Crystal & Symmetry & Method & Long-wavelength refractive index & High-frequency dielectric constant & Double refraction at long wavelengths & Birefringence at 589 nm & Lowest photon energy with direct absorption coefficient α$_{dir}$ ≥ 1 μm⁻¹ [eV] & Theoretical energy difference ΔE (absorption onset minus band gap) [eV] \\
\hline
Sr2ZnRhO5 & Cmc21 & r2SCAN shifted to the HSE06 gap & 2.54 & 6.48 & 0.795 & 2.246 & 1.56 & 0.10 \\